First-principles data

r2SCAN meta-GGA gives alpha-hafnium nitride iodide (remark: or more) an effective electron mass mn* in the direction of largest mass of 50 m_e.